First-principles data

G₀W₀@r2SCAN gives α-NaN<sub>3</sub> (gap: G0W0) a calculated minimum direct G0W0 band gap without excitonic effects of 8.56 eV.
PBEsol predicts that the (20-21) facet of VCoB (P-62m) has a γ<sub>surf</sub> of 3.31 J/m2.
r2SCAN+U gives the (130) facet of PtTiO<sub>4</sub> (Cmmm) (remark: may be polar) a γ<sub>surf</sub> of 1.51 J/m2.
r2SCAN gives the (101) facet of Ni<sub>3</sub>ZnAlGe<sub>5</sub> (Immm) (no spin) a γ<sub>surf</sub> of 0.94 J/m2.